Calculated properties

Q: What does MACE-MPA-0 (machine-learned potential) give for YSi₂TaS₈ (space group I4̄m2, no. 119)?
A: The incompressibility is 71 GPa.

Task: estimate the DFT-PBEsol result for RuFrCl₆ (space group R3̄, no. 148) (remark: not the ground state).
Answer: hole eff. mass (directional harmonic avg.) 3.019 m_e, G_Hill 3.89 GPa, Young's modulus (Voigt–Reuss–Hill average) 10.30 GPa, elastic modulus C11 15.91 GPa, elastic modulus C12 6.73 GPa and elastic modulus C13 4.49 GPa